Y2PtAl6 (P-3m1) was studied in DFT-r2SCAN, where its bare Drude plasma energy equals 4.05 eV, its smallest principal value of unscreened ħω_p equals 3.95 eV, its position of the lowest plasmon resonance equals 15.58 eV, its localised surface plasmon Q factor (−ε1/ε2) for 633 nm light equals 0.06, its solar energy absorption of an opaque layer equals 39 % and its visible transmittance T_vis at a film thickness of 10 nm equals 20 %.
Au5Zn2 (C2/c) was studied in DFT-r2SCAN, where its bare Drude plasma energy equals 6.82 eV, its smallest principal value of unscreened ħω_p equals 5.99 eV, its localised surface plasmon Q factor (−ε1/ε2) for 633 nm light equals 2.6, its solar energy absorption of an opaque layer equals 20 %, its visible transmittance T_vis at a film thickness of 10 nm equals 39 % and its bandwidth of hyperbolic dispersion equals 0.00 eV.
Zr2Ir3Ge (R-3m) was studied in DFT-r2SCAN, where its bare Drude plasma energy equals 4.58 eV, its smallest principal value of unscreened ħω_p equals 3.77 eV, its position of the lowest plasmon resonance equals 15.84 eV, its solar energy absorption of an opaque layer equals 40 %, its visible transmittance T_vis at a film thickness of 10 nm equals 22 % and its bandwidth of hyperbolic dispersion equals 0.00 eV.
Within DFT-r2SCAN, CaRh2Ga2 (P4/nmm) is found to have a bare Drude plasma energy of 3.81 eV, a smallest principal value of unscreened ħω_p of 2.83 eV, a position of the lowest plasmon resonance of 13.20 eV, a localised surface plasmon Q factor (−ε1/ε2) for 633 nm light of 0.49, a solar energy absorption of an opaque layer of 36 % and a visible transmittance T_vis at a film thickness of 10 nm of 28 %.